| Crystal | Symmetry | Method | Remark | Result |
|---|---|---|---|---|
| CrPt4CuGa2 | P4/mmm | r²SCAN with spin–orbit coupling | - | magnetic anisotropy constant 4.05 MJ/m³; magnetic anisotropy energy 2.9 meV per magnetic atom |
| Mg2K4Cs2O5 | C2/m, #12 | r²SCAN | - | field gradient Vzz (Cs) -8.95 ×10²¹ V/m²; field gradient's asymmetry (Cs) 0.38; quadrupole coupling size (Cs) 0.742 MHz; highest NQR line (Cs) 0.157 MHz; field gradient Vzz (Mg) 6.59 ×10²¹ V/m²; field gradient's asymmetry (Mg) 0.16 |
| GdNaFr2Cl6 | Fm-3m, #225 | r²SCAN+rVV10 | - | magnetisation 0.26 T |
| GaCe | Cmcm, #63 | r²SCAN | - | reflectance (450 nm) 45 %; reflectance (550 nm) 53 %; reflectance (633 nm) 55 %; reflectance (650 nm) 55 % |
| C14H10O2N2Br2 | P-1 | HSE06 | - | calculated least direct gap 2.79 eV; calculated band gap with spin-orbit coupling 2.55 eV |
| TlPbPrBr6 | P-31c | r²SCAN+rVV10 | 4f levels left out | energy above hull 76 meV/atom; density 4.97 g/cm³; formation energy with spin-orbit coupling -1.433 eV/atom |
| TiSc3Cs3S8 | R-3m, #166 | r²SCAN+rVV10 | - | volume 26.1 Å³/atom |
| SnAu2Pd6 | P4_2/mnm, #136 | r²SCAN | - | volume 16.0 Å³/atom |
| SrLa2SnN4 | Cmcm | r²SCAN | - | calculated least direct gap with spin-orbit coupling 1.35 eV |
| TlCs3Sb2 | Ibam, #72 | r²SCAN+rVV10 | - | nearest neighbours (Tl–Sb) 2.99 Å; nearest neighbours (Cs–Sb) 3.75 Å |
| Fe2CuH2As2O10 | P-1, #2 | r²SCAN+U | - | field gradient Vzz (H) 3.31 ×10²¹ V/m²; field gradient's asymmetry (H) 0.16; quadrupole coupling size (H) 0.229 MHz; highest NQR line (H) 0.181 MHz; field gradient Vzz (As) 10.7 ×10²¹ V/m²; field gradient's asymmetry (As) 0.22 |
| C14H10N2O4S | P-1, #2 | r²SCAN+rVV10 | - | nearest neighbours (C–H) 1.08 Å; nearest neighbours (O–N) 1.23 Å; nearest neighbours (C–C) 1.36 Å; nearest neighbours (C–N) 1.40 Å; nearest neighbours (O–S) 1.43 Å |